Simulation summary

When a surface Ge atom (bonded to 3 Ge, and to Si of the adsorbate; 0.5 Å below the adsorbate-free surface's top heavy atom) beside the adsorbed product of the step SiH(NMe2)3 → SiH(NMe2)2* + NMe2* on pristine p(2×2)-reconstructed Ge(100) with buckled dimers (surface coverage 0.78 nm⁻²) is calculated with HSE06 ΔSCF on r²SCAN+rVV10 geometries (remark: its lab check passed, but had no case like this; a 3p hole stands in for the 3d one; the product may have lower forms), the core-level Ge 3d5/2 binding energy (from the vacuum level of the adsorbate-free surface, calibrated to one measured line) is 33.96 eV and the core-level Ge 3d5/2 binding-energy shift (relative to the substrate's own line) is 0.13 eV.

We ran transition-state theory on PBEsol on a single Ni atom adsorbed at the B step edge (triangular microfacet) of Zn(0001) (remark: the same calculation in r2SCAN+rVV10 missed its lab check on barriers; the adatom is metastable, as it's lower once it enters or rearranges the surface; the prefactor is assumed, and may be tenfold off) and found that its rate per path of hopping along the step's foot (25 °C) is 3.3e+09 s⁻¹, its rate per path of hopping along the step's foot (100 °C) is 1.9e+10 s⁻¹, its rate per path of hopping along the step's foot (250 °C) is 1.5e+11 s⁻¹ and its rate per path of hopping along the step's foot (400 °C) is 4.9e+11 s⁻¹.

When the band of the Hf-O stretch of OH bonded to Hf (mixed with the bend of OH bonded to Hf; the 3rd highest in wavenumber of 3 such; 2 modes per cell) at the reacting site before the step Hf-O-H* + SiCl4 → Hf-O-SiCl3* + HCl (earlier: HfCl4 binds at O-H and loses Cl as HCl, then H2O replaces the grafted group's Cl with OH, releasing HCl (three times)) on low-cristobalite SiO2(101) (single-silanol coverage: 4.9 nm⁻²) (in-plane cell area of 1.6 nm²) is calculated with PBEsol, the mean length of the stretching bonds is 2.028 Å.

When a Si–Ti defect pair (Si_C–Ti_Si) in 4H-silicon carbide (4H, Q = +1, total spin S = 1/2, k-site C and k-site Si, approximate C_3v site symmetry) is calculated with DD-PBE0 on HSE06 geometries, the net spin on all the C atoms is 0.31 electrons, the net spin on all the Si atoms is 0.49 electrons and the net spin on all the Ti atoms is 0.20 electrons.